Simulation summary

Calculations on InP(110) + 16.3 Br/nm² (adsorbed on the bare surface) (1.47 nm² cell) with r2SCAN+rVV10 (remark: a lower structure may exist; a rebuilt layer, which a real surface needn't reach; from a provisional projection) yield a pre-modification mean ICOHP of the back bonds to P that survive, at surface In that becomes bonded to 1 added Br of -4.34 eV and a post-modification mean ICOHP of surviving back bonds to P at surface In bonded to 1 added Br of -4.08 eV.